Simulation summary

r2SCAN+rVV10 predicts that Fe₂Co₂Pd₄As₃P (Fmm2) (sheared by +3.6% between the [010] and [001] axes) has a theoretical E_gap of 0.00 eV.

r2SCAN meta-GGA gives Zr₄N (Pm-3m) a cell volume per atom of 19.0 Å³/atom.